Q: What does DFT-PBEsol give for the band of the bend of CH bonded to two C and Hf (the 7th highest in wavenumber of 8 such; one mode per cell) at the reacting site after the step O-H* + Hf(MeCp)2Me(OMe) → O-Hf(MeCp)2(OMe)* + CH4 on hydroxylated α-Al2O3(0001) surface with 15.3 bridging OH groups per nm² (1.4 nm² cell) (remark: not checked against measurements; the product may have lower forms)?
A: The out-of-plane IR intensity per cell is 9.7 km/mol.

Task: estimate the DFT-r2SCAN result for a Zn atom (bonded to 4 O; 3.65 Å from the defect) at an O vacancy holding one H (charge +1; as H on metal; the missing O was bonded to 1 Ga and 2 Zn; nearest metals Zn at 1.9 Å, Zn at 2.1 Å, Ga at 2.1 Å, Zn at 2.8 Å and In at 3.3 Å) in amorphous InGaZnO4 (remark: such values missed their lab check; a learned potential made the glass; includes a lasting rearrangement of the glass).
Answer: ⁶⁷Zn NMR quadrupolar coupling parameter C_Q -24.1 MHz and quadrupolar asymmetry parameter η_Q 0.43

Task: estimate the LAK on r²SCAN geometries result for an O atom (bonded to 1 Ga and 2 Zn; 3.99 Å from the defect) at interstitial H (charge +1; as a hydroxyl; nearest metals Zn at 2.3 Å, Ga at 2.4 Å, Ga at 2.8 Å, Zn at 3.0 Å and Zn at 3.1 Å) in amorphous GaZnO_x (Ga/Zn = 1/2) (remark: such values missed their lab check; a learned potential made the glass; includes a lasting rearrangement of the glass).
Answer: ¹⁷O quadrupolar coupling constant C_Q 4.73 MHz

Task: estimate the rev-vdW-DF2//r²SCAN+rVV10 result for the reaction Cl* + H* → HCl(g) (recombinative desorption) at two neighbouring rebonded atoms at a step's foot (Si-Cl and Ge-H) on otherwise adsorbate-free Si(001)-(2×1) slab containing rebonded SB steps (4.73 nm² cell) (remark: r2SCAN+rVV10 missed its lab check on barriers; a structure isn't fully relaxed; no saddle was found; the steps were kept buckled, though a level form with spins is lower in some methods).
Answer: energy barrier 2.27 eV

Q: What does r²SCAN + transition-state theory give for interstitial H in amorphous In-Ga-Zn oxide (In:Ga:Zn = 5:1:6) (mean over samples) (remark: a learned potential made the glass; the activation energy is too high, to judge by measurements)?
A: The log10 D (cm²/s) at 100 °C, q = +1 is -15.9, the log10 D (cm²/s) at 200 °C, q = +1 is -12.8, the log10 D (cm²/s) at 300 °C, q = +1 is -10.8 and the log10 D (cm²/s) at 400 °C, q = +1 is -9.5.

Task: estimate the B2GP-PLYP-D3(BJ)//ωB97X-D3(BJ) result for the gas-phase atomization of SeF to Se + F (remark: not checked against measurements).
Answer: D_0 3.34 eV

Q: What does PBE0-D3(BJ)//ωB97X-D3(BJ) give for the gas-phase dissociative electron attachment e⁻ + SiF3(dmp) → SiF2(dmp)⁻ (rearranged) + F (dmp: 3-dimethylaminopropyl) (remark: not checked against measurements)?
A: The thermochemical threshold at 0 K is 5.42 eV.

Q: What does ωB97X-D3(BJ) give for gaseous SeCl⁺ (triplet, cation of: selenium monochloride)?
A: The charge on the Se atom from Hirshfeld population analysis (HPA) is 0.72 e, the charge on the Cl atom from Hirshfeld population analysis (HPA) is 0.28 e, the Hirshfeld spin population on the Se atom is 1.59 and the Hirshfeld spin population on the Cl atom is 0.41.

Q: What does PBE0-D3(BJ)//ωB97X-D3(BJ) give for the gas-phase dissociation SeMe → Se + CH3 (remark: not checked against measurements)?
A: The D_0 is 2.74 eV.

Task: estimate the scalar-relativistic CCSD(T) result for an isolated pair of neutral V and Cr atoms (lowest electronic state found, spin-unrestricted) (remark: unlike r2SCAN's).
Answer: net number of unpaired electrons at 0.35 Å 1

Task: estimate the r²SCAN+rVV10 result for tetragonal (P42/nmc) ZrO2 with Ca on 3.12% of the cation sites and compensating vacancies on 1.56% of the O sites (clamped to the polar phase's (001) plane at +1% biaxial strain, in its own lowest orientation, one quasi-random Zr31CaO63 cell).
Answer: effective coordination number of Ca 6.5, mean bond distance of Ca to its bonded neighbours 2.338 angstrom, effective coordination number of Zr 6.2, mean bond distance of Zr to its bonded neighbours 2.143 angstrom, effective coordination number of O 3.1 and mean bond distance of O to its bonded neighbours 2.147 angstrom

Q: What does transition-state theory on ωB97M-V//r²SCAN+rVV10 give for the reaction [C2H3O2]* + Ru(tmm)(CO)3 → [C2H3O2]Ru(tmm)(CO)2* + CO (Ru(tmm)(CO)3 = tricarbonyl(trimethylenemethane)ruthenium) at a full inhibitor layer of acetic acid (bound by AcOH + OH* → C2H3O2* + H2O; 6.7 per nm²) on OH-terminated amorphous HfO2 (6.7 OH nm⁻²) (1.19 nm² cell, gas at 10 Pa) (remark: not checked against measurements; an unconfirmed saddle; one patch of a glass that a learned potential made; with estimated vibrations)?
A: The Arrhenius E_a of the reaction from the adsorbed state at 250 °C is 1.87 eV, the log10 of the rate constant from the adsorbed state in s⁻¹ at 250 °C is -4.8, the log k_b (base 10, backward reaction, s⁻¹) at 250 °C is 4.3 and the log10 of the fraction of impinging molecules that react at 250 °C is -16.7.